Simulation summary

Compound & Space group & Case & Method & Energy relative to the unstrained cell [meV/atom] & Mean in-plane stress, positive in tension [GPa] \\
\hline
Li2W2O7 & P-1 & +2% biaxial strain in the (001) plane & PET-OMat-S (machine-learned potential) & 3.874 & 2.318 \\